Computed values

Compound, Symmetry, Case, Theory, Remark, Result
pentatitanium trisilicide, #193, C_Si defect, r²SCAN + defect scattering theory, "not checked against measurements; only the initial slope, as a whole at.% may add far less", direction-averaged residual resistivity per atomic percent in the dilute limit 18.7 μΩ cm per at.%; dilute-limit defect resistivity per at.% for current along a 22.1 μΩ cm per at.%; specific residual resistivity along the c axis (dilute limit) 11.8 μΩ cm per at.%
B3 aluminum arsenide, -, "Ta_Al defect, charge q = 0, 2S = 2, n_def = 1×10²⁰ cm⁻³", PBEsol (partly with r²SCAN force constants) + T-matrix and Boltzmann transport, the same calculation in r2SCAN missed its lab check; leaves out scattering by the defect's spin or reorientation, "lattice thermal conductivity at 300 K with defect scattering from the mass difference only 27.6 W/(m·K); κ_L (300 K, defect IFC perturbation only) 44.1 W/(m·K)"
O vacancy in a stack of amorphous Al2O3 sandwiched between TaN(001) electrodes, -, "d = 2.1 Å from the electrode's outermost plane, interface 2, 3 Al + 1 Ta coordination, 8.0×10¹³ cm^-2", r2SCAN meta-GGA, one site in one model; the defect moves or rebonds away from this site; another form of the defect shifts it differently; only its sign was checked against measurements, "change in electron barrier height, ΔΦ_B,n (positive = higher EWF) 0.29 eV"
gas-phase dissociative electron attachment e⁻ + Ta(O)H(OiPr)2 → TaH(OiPr)2⁻ + O, -, -, r²SCAN-D4//ωB97X-D3(BJ), not checked against measurements, thermochemical onset at 0 K 8.34 eV
reaction NbOCl3(g) + e⁻ → NbCl3⁺(g) + O(g) + 2e⁻, -, -, ωB97M-V//ωB97X-D3(BJ), not checked against measurements, thermochemical onset at 0 K 15.40 eV
low-density non-crystalline InGaZnO4 (mass density 5.24 g/cm³), -, "O atom (bonded to 1 In and 2 Ga; 3.35 Å from the defect) at interstitial H (charge -1; as a hydroxyl; nearest metals Ga at 2.5 Å, Ga at 2.7 Å, In at 2.7 Å, Ga at 3.3 Å and Zn at 3.3 Å)", HSE06 on r²SCAN geometries, "such values missed their lab check; a learned potential made the glass; metals trap two of the electrons, and in HSE06 such forms are almost never as stable as charge +1; includes a lasting rearrangement of the glass", ¹⁷O quadrupolar coupling constant C_Q 5.08 MHz
"TaCl5 adsorbed on TiN(111), with a full layer of O in the places of the next N", -, "coverage 1.08 per nm², intact", rev-vdW-DF2, not checked against measurements; an idealized termination, adsorption energy (negative if bound) -0.41 eV
a-In–Ga–Zn–O with cation ratio In:Ga:Zn = 2:1:3, -, "O atom (bonded to 2 In, 1 Ga and 1 Zn at 1.85 to 2.43 Å), defect-free quenched configuration #2", r²SCAN with semicore states, such values missed their lab check; a learned potential made the glass, ¹⁷O quadrupolar coupling constant C_Q 2.46 MHz
clean (110)-oriented NiAl surface, -, "Sn atom (bonded to Ni of the surface) of intact adsorbed SnCl4, coverage 1.08 × 10¹⁴ cm⁻²", RPBE ΔSCF on r²SCAN+rVV10 geometries, "its lab check passed, but had no case like this; partly dissociated, with a bond stretched by over 18%; its calibration, in a metal, may not carry over; at best metastable, as a reacted form is lower", Sn 3d5/2 XPS peak position on a Fermi-referenced binding-energy scale calibrated with one measured line 485.59 eV
Ag5Pb2O6, #162, at the r2SCAN equilibrium geometry, GGA-PBEsol, -, "resistivity–mean free path product for transport along a, constant-λ approximation 41.8 ×10⁻¹⁶ Ω m²; resistivity–mean free path product for transport along c, constant-λ approximation 81.7 ×10⁻¹⁶ Ω m²; ρλ product (constant mean free path, from the direction-averaged conductivity) 49.9 ×10⁻¹⁶ Ω m²"
F dopant at the O site of amorphous Ga-Zn-O with cation ratio Ga:Zn = 5:1, -, "O site originally coordinated by three Ga at 1.81, 1.87 and 1.96 Å, Fermi level at the CBM, relative to ½F2 and ½O2", HISS, a learned potential made the glass; not checked against measurements; one site in one model; includes a lasting rearrangement of the glass, "E_form, charge state -1 -0.16 eV"
zincite (zinc oxide), -, "Cu_Zn-N_O complex, charge +2, spin 1, about Cs symmetry, nucleus: O with 1 N at 1.36 Å and 2 Zn at 2.11 Å, 1.36 Å from the atom with the most spin", HSE06 hybrid DFT, -, "¹⁷O A_iso -12.9 MHz; axial component of the ¹⁷O hyperfine tensor, (A∥ − A_iso)/2 -13.8 MHz; quadrupolar coupling constant χ of oxygen-17 -10.9 MHz; EFG asymmetry parameter η 0.54; spin-up minus spin-down electron count in the atom's Voronoi cell 0.221 electrons; spin-up minus spin-down s occupation in the atom's PAW sphere 0.004 electrons"
gas-phase dissociative ionization e⁻ + MoCp2Br → MoCp2⁺ + Br + 2 e⁻, -, -, r²SCAN-D4//ωB97X-D3(BJ), not checked against measurements, thermochemical onset at 0 K 8.87 eV
"amorphous HfO2 sandwiched between TaN(001) electrodes, with extra oxygen at an areal density of 4.8 atoms/nm²", -, -, GGA-PBEsol, one small model of the interface, areal Bader electron transfer to the metal gate (positive = gate gains electrons) -5.42 per nm²
gaseous InMe2, -, name: dimethylindium, PBE0-D3(BJ)//ωB97X-D3(BJ), not checked against measurements, vertical IP 6.82 eV; adiabatic ionisation energy 5.81 eV; vertical electron affinity EA_v 0.74 eV; electron affinity (adiabatic) 1.16 eV; vertical photodetachment energy of the anion 1.38 eV
gaseous Ta(NEt)Br3, -, name: tribromo(ethylimido)tantalum, binary-encounter-Bethe (BEB) theory on Hartree-Fock orbitals with an ωB97M-V threshold, not checked against measurements; Hartree-Fock's electronic state may differ from DFT's, total ionisation cross section σ_ion for 70 eV electrons 22.4 Å²; total ionisation cross section σ_ion for 100 eV electrons 21.4 Å²; total ionisation cross section σ_ion for 200 eV electrons 16.6 Å²; total ionisation cross section σ_ion for 500 eV electrons 9.55 Å²; total ionisation cross section σ_ion for 1000 eV electrons 5.74 Å²
gaseous MnOCl2, -, name: dichlorooxomanganese, ωB97M-V//ωB97X-D3(BJ), not checked against measurements; spin-contaminated, vertical IP 11.03 eV; electron affinity (adiabatic) 3.65 eV; vertical photodetachment energy of the anion 4.51 eV
oxygen vacancy in amorphous indium–gallium–zinc oxide (In:Ga:Zn atomic ratio 3:1:2), -, "structure 5, 168 atoms per cell, E_F = E_C, μ = ½E(O2)", HISS, a learned potential made the glass; not checked against measurements, minimum formation energy among the sites for charge +2 2.85 eV; minimum formation energy among the sites for charge 0 2.86 eV
the reactant complex of the gas-phase reaction Al(CH3CH(CH3)O)(CH3)2 + Si(OCH3)(OSiH3)3 → Al(CH3CH(CH3)O)(CH3O)(CH3) + Si(CH3)(OSiH3)3, -, singlet; second reactant: a molecular model of a methoxy group; surface modeled: silica, ωB97X-D3(BJ), -, Si-C bond distance (bond that forms during the reaction) 4.01 angstrom; Mayer bond order of the Si–C bond formed in the reaction 0.00
monoclinic hafnium oxide, -, "Ni_Hf defect, spin state with total moment 2 μB for defect charge 0 and 1 μB for defect charge -1", HISS, the spin is unsure; a lower electronic state was found; such values missed their lab check, FWHM at 0 K of the luminescence from electron capture by a centre of charge 0 0.54 eV
"freestanding Hf0.5Zr0.5O2 membrane with (-111) faces and 6 cation layers, derived from the monoclinic P21/c polymorph", -, "Hf and Zr in alternate planes, bare, doped with 1 Ge for Hf per 44 Å² cell, dopants in the second cation layer", one-shot HSE06 on r²SCAN+rVV10 orbitals and geometries, not checked against measurements; the k-mesh can miss a band edge, ionization energy of the surface near the dopants 7.49 eV; far-side ionization potential (IP) 7.59 eV; surface electron affinity on the side of the slab closer to the dopants 2.39 eV; far-side electron affinity 2.48 eV; theoretical bandgap energy (counting any surface states) 5.1 eV
the reaction CH3CH(CH3)CHC(CH3)CH3* → CH3C(CH3)CHC(CH3)CH3* + H* on Ru(10-11), -, -, harmonic transition-state theory on optB88-vdW//rev-vdW-DF2, the same calculation in rev-vdW-DF2 missed its lab check on barriers, "log10 of the forward rate constant in s⁻¹ at 200 °C 11.0; log10 of the forward rate constant in s⁻¹ at 300 °C 11.3; log10 of the forward rate constant in s⁻¹ at 400 °C 11.5; log10 of the reverse rate constant in s⁻¹ at 300 °C, per site at unit coverages 7.5; reactive sticking coefficient at 300 °C (log10) 0.0"
BHCl adsorbate on Co(0001), -, -, r²SCAN+rVV10//rev-vdW-DF2, the same calculation in rev-vdW-DF2 missed its lab check, "ΔE_form with BH3, HCl and H2 gases as the energy reference -2.40 eV"
the sublimation Os2(C5HF6N2)2(CO)6(s) → Os2(C5HF6N2)2(CO)6(g) (C5HF6N2 has SMILES FC(F)(F)c1cc(C(F)(F)F)[n-]n1), -, "molecular crystal, space group P-421m, 2 formula units per primitive cell", rev-vdW-DF2, this method missed its lab check on differences between like compounds; this functional's sublimation energies depend on the pseudopotentials, "static energy of sublimation ΔE_sub, phonons and molecular vibrations excluded 123.4 kJ mol⁻¹; latent heat of sublimation at 298 K 118.7 kJ mol⁻¹; static sublimation energy without molecular relaxation 127.5 kJ mol⁻¹; molecular relaxation energy (gas-phase minimum minus isolated molecule at its crystal geometry) -4.1 kJ mol⁻¹"